{"formula": "Cu0.75Ag2.25PS4", "sg": "Pmn21, orthorhombic", "case": "random-alloy phase", "xc": "DFT-r2SCAN", "mean nearest neighbour distances (Ag–S) [Å]": 2.56, "mean nearest neighbour distances (Cu–S) [Å]": 2.32}
{"formula": "(101)-oriented tetragonal SrRuO3 surface", "sg": "I4/mcm, tetragonal", "case": "SrO-terminated, with O beneath", "xc": "DFT-r2SCAN", "work function [eV]": 2.77, "observed": "SrRuO3 (perovskite, Pnma): work function 5.2 eV"}
{"formula": "(100)-oriented CrTiMoO6 surface", "sg": "P42nm, tetragonal", "case": "terminated by 3 O, with CrTiMo beneath, from the bulk band edges", "xc": "r2SCAN+U", "electron affinity [eV]": 5.70}
{"formula": "TaB", "sg": "Cmcm, orthorhombic", "case": "dilute-limit Si incorporation", "xc": "DFT-r2SCAN", "remark": "it replaces B", "heat of solution at saturation [eV]": 1.25, "change of volume [Å³ per solute atom]": 7.7}
{"formula": "cubic CaAuBi", "case": "dilute-limit S incorporation", "xc": "r2SCAN+rVV10", "remark": "it replaces Au", "heat of solution at saturation [eV]": 2.32, "change of volume [Å³ per solute atom]": 10.5}
{"formula": "MgZnSe2", "sg": "Pmc21, orthorhombic", "case": "antisite selenium on the zinc sublattice (SeZn), at the chemical potential limit most favorable to the defect", "xc": "r2SCAN+rVV10 with HSE06 band edges", "remark": "further charges may be stable", "formation energy with Fermi level in mid gap [eV]": 1.62}
{"formula": "Bi0.125La0.875VO4", "sg": "I41/amd, tetragonal", "case": "random-alloy phase", "xc": "DFT-r2SCAN", "energy of formation [eV per atom]": -3.14}
{"formula": "beta-Si3N4", "case": "germanium–oxygen defect pair (GeSi–ON)", "xc": "PBE0", "remark": "the host may rearrange around Ge_Si–O_N(-3); some electrons of Ge_Si–O_N(-3) may be the host's own; the host may rearrange around O_N(-1)", "binding energy (positive if they attract) (Ge_Si(-2) + O_N(-1) → Ge_Si–O_N(-3)) [eV]": 0.23}
{"formula": "Fe7Al", "sg": "I4/mmm, tetragonal", "case": "dilute-limit Sn incorporation", "xc": "DFT-r2SCAN", "remark": "it replaces Al; with a chemical potential of -0.83 eV for the replaced atom", "heat of solution from its element [eV]": 0.37}
{"formula": "Li3AlN2", "sg": "Ia-3, cubic", "case": "antisite lithium on the aluminum sublattice (LiAl)", "xc": "r2SCAN with HSE06 band edges", "emission width at 300 K (electron capture at charge -1) [eV]": 0.53}
{"formula": "In4As3P", "sg": "Pmm2", "case": "C on As's site, site 2g at 0 0.25 0.75, in the growth that favours it most", "xc": "r2SCAN+rVV10 with HSE06 band edges", "formation energy with Fermi level at valence band top (charge 0) [eV]": 2.82, "formation energy with Fermi level at valence band top (charge -1) [eV]": 2.84}
{"formula": "pyrite-type PtSb2", "sg": "Pa-3", "case": "(111) surface, ending in 3 Sb over Sb", "xc": "DFT-r2SCAN", "surface energy [J/m²]": 1.11}
{"formula": "Zn2WO4", "sg": "C2/c, monoclinic", "case": "chlorine incorporated on the oxygen sublattice (ClO), 8f site at (0.15, 0.29, 0.68)", "xc": "r2SCAN with HSE06 band edges", "remark": "further charges may be stable", "transition level above valence band (+1/0) [eV]": 0.74, "transition level below conduction band (+1/0) [eV]": 1.13, "transition level above valence band (0/-1) [eV]": 0.90, "transition level below conduction band (0/-1) [eV]": 0.97}
{"formula": "Li2NbF6", "sg": "P-31m", "case": "(10-11) surface, ending in F over F and Li", "xc": "DFT-r2SCAN", "surface energy [J/m²]": 0.36}
{"formula": "sinoite (Si2N2O)", "case": "vacancy–hydrogen defect pair (Vac_Si–H_i)", "xc": "DFT-HSE06", "remark": "the host may rearrange around v_Si–H_i(+1); a lower state of v_Si(+1) may be missing; v_Si can rearrange into a lower defect", "binding energy (positive if they attract) (Fermi level at the valence band's top) [eV]": 0.93}
{"formula": "(001)-oriented CePO4 surface", "sg": "P21/c, monoclinic", "case": "O-terminated, with 2 O beneath, from the bulk band edges", "xc": "r2SCAN+U", "ionization potential [eV]": 5.43}